a free-standing (011) film of 8 cation layers cut from monoclinic (P21/c) Hf0.5Zr0.5O2, Hf and Zr in alternate planes, with 3 H2O taken up on each face per 38 Å² cell; r²SCAN+rVV10 (remark: the same calculation in HSE06 missed its lab check; sensitive to the arrangement of H; the k-mesh can miss a band edge); ionization energy from the bulk VBM at the surface with the higher vacuum level 5.96 eV; ionization energy from the bulk VBM at the surface with the lower vacuum level 5.91 eV
a free-standing (110) film of 8 cation layers cut from monoclinic (P21/c) ZrO2, with 3 NH3 taken up on each face per 39 Å² cell; r²SCAN+rVV10 (remark: not checked against measurements; some molecules are loosely bound and turn easily; sensitive to the arrangement of H; the k-mesh can miss a band edge); ionization energy averaged over both surfaces 5.42 eV; electron affinity averaged over both surfaces 1.33 eV; computed band gap (counting any surface states) 4.09 eV
unsupported 2-cation-layer HfO2 (010) slab cleaved from the antipolar Pbca phase, indices in the a, b, c = 10.0, 5.2, 5.0 Å setting, adsorbate-free; HSE06 on r²SCAN+rVV10 geometries (remark: not checked against measurements; the film left that phase as it relaxed, and what it became depends on the search; the k-mesh can miss a band edge); ionization energy averaged over both surfaces 9.14 eV; electron affinity averaged over both surfaces 3.54 eV; computed band gap (counting any surface states) 5.59 eV